three-coordinated Si defect (2 × Si, 1 × O neighbors) near the interface of Si(001) with HfSiO4, 0.6 Å into the Si from interface 2, the lower (001) face of Si against HfSiO4, total charge 0, reaction: Si-Cl + H2O → Si-OH + HCl by HISS + transition-state theory with a kT/h prefactor (remark: one path at one site in one model; the molecule starts bonded to another atom; more than one step, with one saddle converged; not checked against measurements) → log10 of the zero-point-corrected forward rate per second (at 125 °C) -5.8, log10 of the zero-point-corrected forward rate per second (at 400 °C) 2.1
normal Si-Si bond near the SiO2/Si0.5Ge0.5(001) interface (relaxed Si0.5Ge0.5), 0.7 Å into the Si0.5Ge0.5 from interface 2, total charge 0, reaction: Si-Si + H2O → Si-OH + H-Si by r2SCAN + transition-state theory with a kT/h prefactor (remark: one path at one site in one model; not checked against measurements) → log10 of the zero-point-corrected forward rate per second (at 125 °C) -6.8, log10 of the zero-point-corrected forward rate per second (at 400 °C) 1.5, log10 of the zero-point-corrected reverse rate per second (at 125 °C) -5.5, log10 of the zero-point-corrected reverse rate per second (at 400 °C) 2.2
ordinary Al–O bond near the interface between the Al2O3 film and the As-terminated In0.5Ga0.5As(001) surface, 1.0 Å into the amorphous Al2O3 from interface 1, the upper As-terminated (001) face of In0.5Ga0.5As against Al2O3, total charge 0, reaction: Al-O + NH3 → Al-NH2 + H-O by r2SCAN + transition-state theory with a kT/h prefactor (remark: one path at one site in one model; the bonds that change differ from those named; an end point may not be fully relaxed; not checked against measurements) → log10 of the zero-point-corrected forward rate per second (at 125 °C) -21.2, log10 of the zero-point-corrected forward rate per second (at 400 °C) -7.0